trigonal Zn2STe (P3m1, No. 156), -1.5% biaxial strain in the (11-20) plane by PET-OMat-S (machine-learned potential) -> lowest optical phonon at the zone centre (negative if imaginary) 40.96 cm⁻¹
Ti3V2N5 (Immm), -0.5% uniaxial strain along [100] by PET-MAD-S 1.6 (machine-learned potential) -> energy relative to the unstrained cell 0.246 meV/atom, uniaxial stress, positive in tension -1.710 GPa
orthorhombic GdAg6Ge4 (Amm2, No. 38) by PBE+U -> largest spin moment on one atom 6.940 μB
trigonal InGaAlAs3 (P3m1, No. 156) by PET-MAD-S 1.6 (machine-learned potential) -> elastic constant C44 28.36 GPa